Computed values

DFT-PBEsol predicts that the (10-10) facet of YAu₄Zn₃ (R-3m) (3.8 Å film) has a theoretical band-gap energy of 0.00 eV. HISS predicts that the (001) surface of ScCu2Si (Cmcm) (9.5 Å film) has a theoretical band-gap energy of 0.00 eV. HSE12 gives the (11-20) surface of KBiSTe (R3m) (6.4 Å film) a theoretical band-gap energy of 1.88 eV. DFT-PBEsol predicts that the (010) facet of MgLa₂Pt₂Al₃ (Cm) (8.7 Å film) has a theoretical band-gap energy of 0.00 eV. HLE16 predicts that Cu₂HfSe₃ (C2/m) has a theoretical band-gap energy of 1.05 eV. DFT (r2SCAN) gives the (001) facet of YCoAl₂ (Cmcm) (3.5 Å film) a theoretical band-gap energy of 0.00 eV. DFT (LDA) gives Ag₃Te (P6₃/mmc) a theoretical band-gap energy of 0.00 eV. DFT (r2SCAN) gives the (110) facet of Fr₂TeS₂ (Cmc2₁) (6.4 Å film) a theoretical band-gap energy of 2.10 eV.